First-principles data

r2SCAN, with faces that a learned potential relaxed and DFT didn't gives LiMg2F5 in Pmn21 a formation energy of a 5 nm nanoparticle from MLIP-relaxed slabs (no DFT relaxation) of -3.587 eV/atom.
r2SCAN+rVV10, with faces that a learned potential relaxed and DFT didn't predicts that TlNdTe4 in P4/nbm (face: (0 0 1)) has a formation energy of a 5 nm nanoparticle from MLIP-relaxed slabs (no DFT relaxation) of -0.732 eV/atom.